{"compound": "LaSb2O4I", "space_group": "P4/mmm", "method": "HSE06", "calculated band gap [eV]": 1.29}
{"compound": "Pb4Ge3Sn", "space_group": "P3m1", "method": "LDA", "remark": "without LO-TO splitting", "highest-frequency Γ mode without LO–TO splitting [1/cm]": 211}
{"compound": "PtPd2Cu", "space_group": "P4/mmm", "method": "HSEsol", "remark": "without LO-TO splitting", "highest-frequency Γ mode without LO–TO splitting [1/cm]": 238}
{"compound": "ZrAuZn4", "space_group": "P6/mmm", "system": "(11-20)-plane biaxial strain: +0.8%", "method": "r2SCAN+SOC", "electronic DOS in a window of about ±0.2 eV centered on the Fermi energy [states/eV per atom]": 0.389}